Computed values

| formula | symmetry | case | theory | remark | result |
|---|---|---|---|---|---|
| VSb2Se4 | C2/m | at 300 K | r2SCAN+rVV10 | - | third-order anharmonic force in classically sampled thermal configurations as a percent of the harmonic force 21; four-phonon scattering as a percentage of all scattering of heat-carrying phonons 6; Wigner coherence term as a percentage of total κ$_{L}$ 6 |
| Sr2InF7 | P21/c | - | DFT (r2SCAN) | - | E_above_hull 0.0 meV/atom; cohesive energy 4.92 eV per atom; calculated density 5.04 g cm⁻³ |
| BaCu$_{2}$SnSe$_{4}$ | #40 | CB electrons | r2SCAN+SOC | The undoped crystal's own electrons and holes change the coefficient by 10 μV/K or more up to 10¹⁸ per cm³ at 900 K, and the second set's often at heavier doping and lower temperature too. Those values hang on the gap, and on giving electrons and holes the same relaxation time. r2SCAN usually makes a gap too narrow. HSE06 gives these bands a gap of 1.50 eV | absolute Seebeck coefficient S(T = 300 K) at doping level N = 1e+18 cm⁻³ -295 uV/K; absolute Seebeck coefficient S(T = 300 K) at doping level N = 1e+19 cm⁻³ -132 uV/K; absolute Seebeck coefficient S(T = 300 K) at doping level N = 1e+20 cm⁻³ -93 uV/K; absolute Seebeck coefficient S(T = 300 K) at doping level N = 1e+21 cm⁻³ -27 uV/K |
| Ca3V2O7 | Cm | - | r2SCAN+U | - | average volume per atom 11.6 Å³ per atom |
| tetragonal Mo$_{2}$B | - | - | DFT (r2SCAN) | has imaginary modes; without LO-TO splitting | maximum zone-center phonon frequency (no LO-TO splitting) 575 1/cm |
| KNa2YSi6O15 | Imma | at 300 K | DFT (r2SCAN) | - | wavenumber below which vibrational modes carry 50% of the heat current 51 1/cm; wavenumber below which vibrational modes carry 90% of the heat current 198 1/cm |
| NaZnAs | #129 | CB electrons | r2SCAN+SOC | The undoped crystal's own electrons and holes change the coefficient by 10 μV/K or more up to 10¹⁸ per cm³ at 900 K, and the second set's often at heavier doping and lower temperature too. Those values hang on the gap, and on giving electrons and holes the same relaxation time. r2SCAN usually makes a gap too narrow | absolute Seebeck coefficient S(T = 900 K) at doping level N = 1e+18 cm⁻³ -469 uV/K; absolute Seebeck coefficient S(T = 900 K) at doping level N = 1e+19 cm⁻³ -359 uV/K; absolute Seebeck coefficient S(T = 900 K) at doping level N = 1e+20 cm⁻³ -175 uV/K; absolute Seebeck coefficient S(T = 900 K) at doping level N = 1e+21 cm⁻³ -95 uV/K |
| T′-Nd2CuO4 | I4/mmm | - | DFT (r2SCAN) | 4f levels left out | calculated minimum direct energy gap 0.82 eV |
| BiCuOS | #129 | CB electrons | HSE06+SOC | - | peak τ-scaled power factor σS²/τ at 300 K 7.0 ×10¹⁰ W/(m K² s); peak τ-scaled power factor σS²/τ at 600 K 25 ×10¹⁰ W/(m K² s); peak τ-scaled power factor σS²/τ at 900 K 47 ×10¹⁰ W/(m K² s) |
| Dy2NiAs2 | P63/mmc | - | hybrid DFT (HSE06) | - | undoped Seebeck coefficient at 300 K -10 uV/K; undoped Seebeck coefficient at 600 K -20 uV/K; undoped Seebeck coefficient at 900 K -25 uV/K |
| BaMn(SO$_{4}$)$_{2}$ | #150 | - | r2SCAN+U and HSE06 | signs depend on the cell's orientation | e$_{11}$ component of the piezoelectric stress tensor -0.14 C/m²; e$_{14}$ component of the piezoelectric stress tensor -0.09 C/m² |
| Ca7SnN6 | Ibam | at 600 K | DFT (r2SCAN) | - | wavenumber below which vibrational modes carry 50% of the heat current 63 1/cm; wavenumber below which vibrational modes carry 90% of the heat current 241 1/cm |